Computed values

Task: estimate the r2SCAN meta-GGA result for an added chlorine atom in amorphous Ru70Ta30 (mean over cells) (remark: not checked against measurements; a most stable site has a host atom moved to another place, and a lower one may have been missed; an unconverged hop may be higher; a learned potential made the glass).
Answer: ZPE correction to ED -0.01 eV

Q: What does HSE06 hybrid DFT give for an interstitial Co atom (Co_i) in cubic boron monophosphide (charge +1, 2 unpaired electrons) (remark: from a small supercell, whose images affect the defect strongly)?
A: The direction-independent on-site spring constant k of cobalt is 13.8 eV/Å².

Task: estimate the harmonic transition-state theory on r²SCAN+rVV10//rev-vdW-DF2 result for Ru(CO)4_ads → Ru(CO)3_ads + CO_ads on the Ru(0001) slab (areal density of preadsorbed CO = 3.9 nm⁻²) (1.02 nm² cell) (remark: the same calculation in rev-vdW-DF2 missed its lab check on clean surfaces' barriers; a ligand is bound by another atom than usual; an adsorbed state may be short-lived; the barrier may be far too high, as the top wasn't joined to the reactant; no saddle, as the path falls straight to the products; may be too fast, as any rise to the separated fragments isn't counted).
Answer: log10 k_fwd (s⁻¹) at 200 °C 9.1, log10 k_fwd (s⁻¹) at 300 °C 10.0 and log10 k_fwd (s⁻¹) at 400 °C 10.6

Task: estimate the optB88-vdW//rev-vdW-DF2 result for atomic N on the (111) facet of Rh precovered with 1.9 MeCp ligands per square nanometre (1.57 nm² cell) (remark: the same calculation in rev-vdW-DF2 missed its lab check on clean surfaces; the clean surface's cell may differ in width).
Answer: E_ads − E_ads(clean surface), positive if weaker -0.02 eV